DFT results

## BaAsO3 (R3m)
r2SCAN meta-GGA results
remark: doubtful
directionally averaged hole effective mass (harmonic mean): 2.362 mₑ

## monoclinic Zn3PCl2I (No. 6)
TASK results
directionally averaged hole effective mass (harmonic mean): 0.459 mₑ

## tetragonal SrMgO2 (No. 129)
DFT-LDA results
directionally averaged hole effective mass (harmonic mean): 1.377 mₑ

## monoclinic Zr2TeSe6 (No. 12)
r2SCAN+rVV10 results
directionally averaged hole effective mass (harmonic mean): 0.990 mₑ

## Ba2Ga2Al2Se5S3 (P1)
r2SCAN+D4 results
directionally averaged hole effective mass (harmonic mean): 0.702 mₑ
max. Γ phonon freq. (computed cell): 457.3 1/cm

## CaCdF4 (Pmmn), 2 + 2 superlattice
AK13 results
remark: doubtful
directionally averaged hole effective mass (harmonic mean): 3.188 mₑ

## InPO4 (I-4)
DFT (PBEsol) results
remark: doubtful
directionally averaged hole effective mass (harmonic mean): 4.335 mₑ

## LuInSe2 (R-3m)
r2SCAN meta-GGA results
directionally averaged hole effective mass (harmonic mean): 0.222 mₑ

## orthorhombic MgZn4Se4Te (No. 44)
r2SCAN meta-GGA results
directionally averaged hole effective mass (harmonic mean): 0.645 mₑ

## PbCdSTe (P3m1)
SCAN results
directionally averaged hole effective mass (harmonic mean): 0.428 mₑ

## monoclinic AlGe3C3N (No. 6)
r2SCAN meta-GGA results
directionally averaged hole effective mass (harmonic mean): 0.451 mₑ
max. Γ phonon freq. (computed cell): 787.2 1/cm

## trigonal MgCd2ZnSe4 (No. 156)
OFR2 results
directionally averaged hole effective mass (harmonic mean): 0.340 mₑ

## monoclinic Li3ClIBr (No. 9)
DFT-LDA results
remark: doubtful
directionally averaged hole effective mass (harmonic mean): 1.394 mₑ

## Li2PtS2 (Cmc21)
DFT (PBEsol) results
directionally averaged hole effective mass (harmonic mean): 0.912 mₑ
Hill shear modulus: 13.82 GPa
aggregate Young's modulus Y (VRH): 37.86 GPa
Poisson's ratio νH in the Hill approximation: 0.370
polycrystalline longitudinal sound velocity: 3.435 km s⁻¹

## monoclinic Li2Al2SeS3 (No. 5)
HISS results
remark: doubtful
directionally averaged hole effective mass (harmonic mean): 0.733 mₑ

## monoclinic PbN3Cl (No. 11)
SG4 results
remark: doubtful
directionally averaged hole effective mass (harmonic mean): 0.881 mₑ